Calculated properties

At the r2SCAN meta-GGA level, CuF3 in Im-3 (T = 300 K) shows a median free path (heat carriers) of 17 nm, a median speed (heat carriers) of 2.6 km/s and a median lifetime (heat carriers) of 6.9 ps.